Computed values

Crystal, Space group, System, Functional, Remark, Result
Mg2TaN3, C2/c, "(110) surface, 5.0 Å film", HSEsol, -, calculated direct band gap 2.875 eV
tetragonal GaNi14Ta, P4/mmm, "substitutional palladium on the nickel site (Pd_Ni) (site 1 of 5), 1 in every 28 substituted", r2SCAN+rVV10, doubtful: it includes the strain energy of another functional's geometry, substitutional energy 0.31 eV
orthorhombic BiSF, Pnma, "neutral hydrogen in an interstitial position (H_i), supercell of 24 atoms", HSE06+D3(BJ), -, calculated largest gap near EF 2.477 eV; calculated E_LUMO − E_HOMO 0.000 eV
tetragonal Pd12Hf3Mg, P4/mmm, "substitutional cobalt on the palladium site (Co_Pd) (site 1 of 5), 1 in every 24 substituted", N12, doubtful, DOS near EF (about ±0.4 eV) 0.376 states/eV per atom
monoclinic KH3Cu2P2O8F2, C2/m, "neutral oxygen-site vacancy (V_O) (site 1 of 3), supercell of 36 atoms", HISS, -, net spin magnetisation per cell 2 μ_B; largest single-site spin moment (m_max) 0.825 μ_B
C14 Ir2Mg, -, "neutral iridium-site vacancy (V_Ir) (6-fold site), 36-atom supercell, Ir-rich conditions", optPBE-vdW, doubtful: it includes the strain energy of another functional's geometry, defect formation energy 2.04 eV
tetragonal IrNbSr(100), P4/nmm, 9.1 Å thick film, PET-OMat-S (machine-learned potential), -, specific surface energy 1.14 J m-2
hexagonal SnNi(11-20), P63/mmc, 13.7 Å thick film, r2SCAN+rVV10, -, specific surface energy 1.61 J m-2
tetragonal ordered Mg0.5Zn0.5Se, I-42d, -, DD-RSH-CAM, -, calculated largest gap near EF 3.517 eV; calculated E_LUMO − E_HOMO 3.517 eV
trigonal Sn2Ni2ScLa(10-10), P-3m1, 11.5 Å thick film, HSE06, -, DOS near EF (about ±0.2 eV) 0.545 states/eV per atom
La2W3O12, C2/c, "Sc substituting for La, 1 in 4", revTPSS, -, calculated largest gap near EF 3.831 eV; calculated E_LUMO − E_HOMO 3.831 eV
CaCuAs, P63/mmc, "Ge substituting for As, 1 in 8", r2SCAN, doubtful, substitutional energy 1.20 eV